Computed values

Compound; Space group; System; Theory; Remark; Result; expt.
tetragonal Rb2N3I; P4/mbm; -; TPSSh; -; calculated VBM–CBM gap 4.98 eV; -
rhombohedral ZnHgCa2S4; R3m; -; DFT (r2SCAN); -; "cell parameter a 4.179 Å; lattice parameter c 42.21 Å; theoretical density 3.701 g cm⁻³; average nearest-neighbor distance 2.530 Å"; -
VMo2; Cmcm; -; SCAN; -; density of electronic states g(E) within roughly 0.2 eV on either side of the Fermi level 0.538 states/eV per atom; -
tetragonal Al4Ga3Sr; P4/mmm; -; N12; -; formation energy -0.16 eV per atom; -
hexagonal Pd6GeSi2; P-6; -; DFT (PBEsol); -; resistivity ρ at 300 K 20.1 micro-ohm cm; -
rhombohedral ordered Cd0.2Zn0.8Se; R3m; -1.5% isotropic strain within the (0001) plane; Stillinger-Weber (force field); -; mean atomic volume 23.3 Å³/atom; -
MgZnGa6; P4/mmm; -; DFT (PBEsol); -; lowest zone-centre optic mode frequency (negative when imaginary) 34.71 cm-1; -
cubic CoMnTe; F-43m; [111] axis strained uniaxially by -3%; optB86b-vdW+SOC; -; "density of electronic states g(E) within roughly 0.2 eV on either side of the Fermi level 0.437 states/eV per atom; maximum local spin moment 3.445 μB; largest absolute orbital contribution to an atom's magnetic moment 0.028 μB"; -
Cu2In3; P-3m1; -; PET-OMat-S (machine-learned potential); -; formation energy 0.03 eV per atom; -
Ba2MnTeO6; Fm-3m; -; r²SCAN+rVV10; not the ground state; total magnetic moment per atom 0.50 μ_B/atom; -
alpha-dimagnesium tricarbide; -; -1.2% isotropic strain within the (001) plane; DFT-LDA; without LO-TO splitting; highest optical phonon frequency at Γ 1793 cm-1; -
orthorhombic mercury oxide; -; -1% isotropic strain within the (001) plane; rVV10; -; "strain energy Es 0.867 meV/atom; average in-plane stress (σxx + σyy)/2 (tensile > 0) -0.810 GPa"; -
monoclinic Pt3TiS3Se5; Pm; in the ZrPt3S3Se5 lattice; PBEsol+DMFT; -; "maximum PM-phase persistent d-shell moment 0.048 μB; max. instantaneous d moment 1.445 μB"; -
Mg3HgS4; Cmmm; -; DFT (r2SCAN); -; CBM effective mass 0.25 m₀; -
tetragonal ScAu4; I4/m; -; DFT (PBEsol); -; mean atomic volume 17.2 Å³/atom; -
monoclinic Ga2HgS2Se2; C2; [100], [010] shear strain component = +4.5%; DFT (PBEsol); -; "strain energy Es 4.425 meV/atom; shear component of the stress tensor 1.327 GPa"; -
Ga2S3; Imm2; -0.5% biaxial strain in the (001) plane; PBEsol on HSE06 bands + spin-orbit coupling; -; "directionally averaged electron mobility at 300 K 228.8 cm²/Vs; average electron mobility in the strained plane at 300 K 223.6 cm²/Vs; cross-plane electron mobility (normal to the strained plane, 300 K) 239.3 cm²/Vs; direction-averaged hole drift mobility at 300 K 13.59 cm²/Vs; 300 K average hole mobility in the plane of the applied strain 16.63 cm²/Vs; hole mobility perpendicular to the strained plane at 300 K 7.500 cm²/Vs"; unstrained Ga2S3 (β, hexagonal, P63mc): electron mobility 28 cm²/(V s)
orthorhombic SnGeSi4; Imm2; -; DFT (r2SCAN); -; longest Si bond length in the first coordination shell 2.554 Å; -
tetragonal CuPt2Mo; P4/mmm; -; EAM (force field); -; "polycrystalline shear modulus in the Voigt-Reuss-Hill approximation 47.29 GPa; VRH-averaged elastic modulus E 131.3 GPa; elastic constant C11 297.1 GPa; elastic constant C12 122.3 GPa; elastic constant C13 179.5 GPa; elastic constant C33 207.4 GPa"; -
spinel V2ZnO4; -; -; r²SCAN+rVV10; not the ground state; formation energy -2.43 eV per atom; -
hexagonal AlNb2N; P6_3/mmc; -; r²SCAN-L; -; mean atomic volume 14.0 Å³/atom; -
triclinic ordered Pt5Sn0.5Ge0.5; P-1; -; PET-OMAD-S (machine-learned potential); -; "polycrystalline shear modulus in the Voigt-Reuss-Hill approximation 40.89 GPa; VRH-averaged elastic modulus E 115.8 GPa; max. Γ phonon freq. (computed cell) 203.1 cm-1; ΔH_mix relative to Pt5Ge (C2/m) and Pt5Sn (C2/m) 15.74 meV/atom; Poisson's ratio (Voigt–Reuss–Hill average) 0.416; polycrystalline P-wave velocity 3.846 km/s"; -
orthorhombic YIn2Sc3N6; Amm2; -; SevenNet-l3i5 (machine-learned potential); -; lowest zone-centre optic mode frequency (negative when imaginary) 119.9 cm-1; -
MgAc2O4; I4/mmm; -; hybrid DFT (HSE06); -; lowest zone-centre optic mode frequency (negative when imaginary) 61.22 cm-1; -